DFT results

At the r2SCAN level, Al$_{2}$Ni (P$\bar{3}$m1) shows a formation energy of -0.31 eV/atom.
At the PET-OMat-S (machine-learned potential) level, CrYGe$_{2}$ (Cmcm) shows a formation energy of -0.30 eV/atom.
As measured, ZnSe (F-43m) has a formation enthalpy of -163 kJ/mol (298 K). At the r2SCAN+D3(BJ) level, hexagonal ZnSe (remark: doubtful: it includes the strain energy of another functional's geometry) shows a formation energy of -0.81 eV/atom.
At the PBE level, Mn2CoBGe (I4/mcm) shows a formation energy of -0.06 eV/atom.